Within rev-vdW-DF2, the step N2H4* → NH2NH* + H* on hfac-precovered Rh(211) (1.7 hfac/nm²) (1.78 nm² cell, hfac: hexafluoroacetylacetonate) (remark: this method missed its lab check on clean surfaces' barriers; the layer has a lower arrangement that the search missed; the barrier may be too high, as the path starts above the reactants' lowest state; the layer rearranges into a higher form than its reference, and a lower one may exist; the search may have missed a lower arrangement of the layer; any barrier to entering the layer is left out) is found to have an E_TS − E(gas-phase reactant) of -1.07 eV.

the elementary step H2O(ad) → OH(ad) + H(ad) on acac-modified Ru(10-15) (ligand density 1.8 nm⁻²) (1.69 nm² cell, acac: acetylacetonate) was studied in optB88-vdW//rev-vdW-DF2 (remark: the same calculation in rev-vdW-DF2 missed its lab check on clean surfaces' barriers; any barrier to entering the layer is left out), where its E_TS − E(gas-phase reactant) equals -0.15 eV.

Within r2SCAN+rVV10//rev-vdW-DF2, the decomposition of surface-bound CH3CH(CH3)OH to surface-bound CH3CH(CH3)O and H on Mo(110) with 4.5 coadsorbed N(CH3)2 per nm² (1.12 nm² cell) (remark: the same calculation in rev-vdW-DF2 missed its lab check on clean surfaces' barriers; the layer rearranges into a higher form than its reference, and a lower one may exist; any barrier to entering the layer is left out) is found to have an E_TS − E(gas-phase reactant) of -0.06 eV.

the reaction CH3CH2OH* → CH3CHOH* + H* on Ir(111) precovered with 1.9 (Cp) per nm² (1.61 nm² cell) was studied in RPBE//rev-vdW-DF2 (remark: the layer has a lower arrangement that the search missed; any barrier to entering the layer is left out), where its E_TS − E(gas-phase reactant) equals 1.01 eV.